transition-state theory on HSE06-D3(BJ)//r2SCAN+rVV10 run on a-HfO2 with a surface OH coverage of 6.7 per nm², reaction O-H* + Hf(NMe2)4 → O-Hf(NMe2)3* + HNMe2 (Hf(NMe2)4 = tetrakis(dimethylamido)hafnium) at a full inhibitor layer of benzotriazole (bound by benzotriazole + OH* → C6H4N3* + H2O; 4.2 per nm²), less one molecule per cell,, surface cell area 1.19 nm², p = 10 Pa (remark: not checked against measurements; a lower path may exist; a surface atom is drawn up, over an unknown barrier; an unconfirmed saddle; one patch of a glass that a learned potential made; with estimated vibrations) finished: log10 of the net turnover frequency in s⁻¹ at 150 °C, neglecting competing reactions = -26.7, log10 of the net turnover frequency in s⁻¹ at 250 °C, neglecting competing reactions = -22.7, log10 of the net turnover frequency in s⁻¹ at 350 °C, neglecting competing reactions = -19.9
transition-state theory on r2SCAN+rVV10 run on pristine TiN(100), reaction Ru(EtCp)2 → C14H17Ru* + H* (by C-H scission, on the surface's metal atoms; Ru(EtCp)2 = bis(ethylcyclopentadienyl)ruthenium) at a full inhibitor layer of benzaldehyde (bound by benzaldehyde → benzaldehyde*; 2.2 per nm²), less one molecule per cell,, surface cell area 1.78 nm², p = 10 Pa (remark: not checked against measurements; a higher saddle may lie on the way; no saddle was found; the products lie above the transition state; with estimated vibrations) finished: base-10 logarithm of the reactive sticking coefficient, 250 °C = 0.0